Simulation summary

Zn4SSe2Te (R3m), As substituting for S, 1 in 4
functional: MS0
remark: doubtful
net spin magnetisation per cell: 0.482 μB
maximum local spin moment: 0.047 μB

V2P (Pnma)
functional: rSCAN
N(E) within ~0.4 eV of EF: 0.758 states/eV per atom

BaCuGe3 (Fmm2)
functional: DFT-HSE06
N(E) within ~0.4 eV of EF: 0.194 states/eV per atom

CrRh (P4/mmm)
functional: HISS
computed energy band gap: 0.00 eV

Ag8CaZn4 (C2/m), V_Zn^0 center, 26-atom supercell, elemental reference states
functional: r²SCAN+D3(BJ)
defect formation energy: 1.01 eV

CCuNS (P63mc), Ga_Cu center, 1 out of 8
functional: DFT-r2SCAN
energy of substitution: 0.99 eV

IrMgRuTa (F-43m)
functional: PET-OMAD-S (machine-learned potential)
longitudinal wave velocity of the polycrystalline aggregate: 5.157 km s⁻¹
vt (polycrystal): 2.844 km s⁻¹
Debye temperature from elastic constants: 383.2 K

Fr2Se2Zn (Ibam), Al_Zn center, 1 out of 6
functional: DFT-PBEsol
energy of substitution: 0.64 eV

RaB2SnO6 (R-3), S substituting for O, 1 in 18
functional: DFT-r2SCAN
remark: doubtful: the cell isn't fully relaxed
energy of substitution: 3.52 eV

PSeTi (Immm)
functional: DFT-PBEsol
N(E) within ~0.2 eV of EF: 0.146 states/eV per atom
GH: 93.52 GPa
VRH Young's modulus: 224.7 GPa
Poisson's ratio (Voigt–Reuss–Hill average): 0.201
longitudinal wave velocity of the polycrystalline aggregate: 6.775 km s⁻¹
vt (polycrystal): 4.144 km s⁻¹

NaMn3O6 (C2/m), (010) surface, 4.2 Å film
functional: DFT-PBEsol
maximum local spin moment: 2.757 μB

Al7Co4NiPt2 (Pm)
functional: BEEF-vdW
magnetization M: 0.20 Bohr magnetons per atom

TaCuZn2 (P4mm), In substituting for Zn (next to 4 Ta and 8 Zn), 1 in 16
functional: DFT-r2SCAN
N(E) within ~0.4 eV of EF: 0.362 states/eV per atom

PtSe8Sn2Ta (Pm)
functional: r²SCAN+D3(BJ)
ΔEf: -0.52 eV per atom

MgAu4CuAl2 (R-3m), neutral Mg vacancy, 32-atom cell
functional: DFT-PBEsol
N(E) within ~0.4 eV of EF: 0.295 states/eV per atom

MgCd4Zn3S8 (Pm), neutral S vacancy (site 3 of 8), 32-atom cell
functional: DFT-PBEsol
computed width of the largest electronic gap close to EF: 1.404 eV
computed ε(lowest unoccupied) − ε(highest occupied): 1.404 eV

TaV5W6 (Immm), (001) surface, 6.5 Å film
functional: r²SCAN+SOC
vacuum work function: 4.89 eV

In2PSb(110) surface (I-42d), film 4.4 angstroms in thickness
functional: DFT-r2SCAN
E_surf: 0.44 J m⁻²

Ni3Fe (R-3m), (11-20) surface, 3.7 Å film
functional: DFT-HSE06
remark: doubtful: the run may have ended in a false, metastable or unconverged electronic or spin state
magnetization M: 1.49 Bohr magnetons per atom

C2Cr4GeIn (P-6m2)
functional: DFT-r2SCAN
lattice parameter a: 2.939 angstrom
cell length c: 12.46 angstrom

Ni2P3Zr2 (P-1)
functional: DFT-r2SCAN
N(E) within ~0.4 eV of EF: 0.424 states/eV per atom

MoN (P63/mmc), Zn substituting for Mo (site 1 of 2), 1 in 16
functional: r²SCAN+SOC
remark: doubtful: it includes the strain energy of another functional's geometry
energy of substitution: 1.30 eV

Ga7P2Sb5 (Cm), Sb_P^0 center (site 1 of 2), 42-atom supercell, elemental reference states
functional: TM
remark: doubtful: it includes the strain energy of another functional's geometry
defect formation energy: -0.04 eV

CdHg3S2Te3Zn (Pm)
functional: DFT-r2SCAN
Cd2Hg3S2Te3–Zn2Hg3S2Te3 mixing energy (R3m endmembers as reference): -1.530 meV per atom

CoHfSi3 (Cmmm)
functional: HISS
computed energy band gap: 0.00 eV

BaPdSr3(110) surface (Cmc21), film 22.2 angstroms in thickness
functional: DFT-PBEsol
vacuum work function: 2.33 eV

Cs2Po5(001) surface (C2/m), film 15.9 angstroms in thickness
functional: DFT-HSE06
ionization energy: 3.48 eV

Au2BaCa2 (I4/mmm)
functional: SevenNet-0 (machine-learned potential)
remark: without LO-TO splitting
ω_max(Γ): 170 cm⁻¹

B2BaCo2(101) surface (I4/mmm), film 13.7 angstroms in thickness
functional: r²SCAN+rVV10
E_surf: 1.93 J m⁻²

Bi5S3SbTe6 (Cm)
functional: HSE06+D3(BJ)
computed energy band gap: 0.79 eV

CrCo4Ga3 (P4/mmm), neutral Co vacancy (8-fold site), 32-atom cell, from the pure elements
functional: DFT-r2SCAN
remark: doubtful
defect formation energy: 0.19 eV

Sc2In3AlN6 (P2/m), P substituting for N (next to 2 Al, 3 In and 1 Sc), 1 in 12
functional: DFT-r2SCAN
lattice parameter a: 5.799 angstrom
cell length b: 3.218 angstrom
cell length c: 8.011 angstrom
average distance from the dopant site to its 6 nearest neighbors: 2.461 angstrom
volume change per atom: 7.495 %